Formula, Case, Functional, Remark, Result
sub-surface interstitial N below Ni(111) in its ferromagnetic state, "2.1 N nm⁻², minimum-energy site for 2.15 Å ≤ depth ≤ 4.3 Å", RPBE on rescaled rev-vdW-DF2 geometries, the same calculation in rev-vdW-DF2 missed its lab check on pure metals, formation energy of absorbed N from gas-phase NH3 with 3/2 H2(g) as by-product (negative means exothermic) 2.03 eV; relative energy (on-surface nitrogen taken as zero) 1.08 eV
atomic nitrogen incorporated interstitially just below the (100)-oriented W surface, "1.2 N/nm², most stable site at depth ≤ 2.15 Å", RPBE on rescaled rev-vdW-DF2 geometries, the same calculation in rev-vdW-DF2 missed its lab check on pure metals, formation energy of absorbed N from gas-phase NH3 with 3/2 H2(g) as by-product (negative means exothermic) 1.74 eV; relative energy (on-surface nitrogen taken as zero) 2.55 eV
subsurface interstitial S under the Si-terminated TaSi2(10-12) surface, "1.0 S atoms/nm², most stable site 2.15 to 4.3 Å deep", r²SCAN+rVV10 on rescaled rev-vdW-DF2 geometries, "the same calculation in rev-vdW-DF2 missed its lab check on pure metals; a host atom moved far off its site; metastable, as a structure with a displaced host atom lies over 1 eV lower", S absorption energy relative to H2S(g) − H2(g) (negative if exothermic) 4.63 eV; relative energy (on-surface sulfur taken as zero) 6.84 eV
Si-terminated ZrSi2(021) with subsurface interstitial O, "c < a < b setting, O coverage 1.6 nm⁻², lowest-energy site at depth 2.58–5.16 Å", rev-vdW-DF2, this method missed its lab check on pure metals, O absorption energy relative to H2O(g) − H2(g) (negative if exothermic) 0.71 eV; relative energy (on-surface oxygen taken as zero) 2.25 eV
Al-terminated Al3Ti(110) with subsurface interstitial C, "1.4 C/nm², most stable site at depth ≤ 2.15 Å", rev-vdW-DF2, this method missed its lab check on pure metals, reaction energy for CH4(g) → C(absorbed) + 2 H2(g) (negative if exothermic) 1.07 eV; relative energy (on-surface carbon taken as zero) -1.10 eV
Al-terminated NiAl(100) with subsurface interstitial O, "1.5 O nm⁻², minimum-energy site for 2.15 Å ≤ depth ≤ 4.3 Å", BEEF-vdW on rescaled rev-vdW-DF2 geometries, the same calculation in rev-vdW-DF2 missed its lab check on pure metals; the clean slab may be magnetic, O absorption energy relative to H2O(g) − H2(g) (negative if exothermic) 1.42 eV
atomic nitrogen occupying a subsurface interstice of the stepped Ru(10-15) facet, "1.0 N/nm², most stable site at depth ≤ 2.15 Å", r²SCAN+rVV10 on rescaled rev-vdW-DF2 geometries, the same calculation in rev-vdW-DF2 missed its lab check on pure metals, formation energy of absorbed N from gas-phase NH3 with 3/2 H2(g) as by-product (negative means exothermic) 1.27 eV; relative energy (on-surface nitrogen taken as zero) 1.76 eV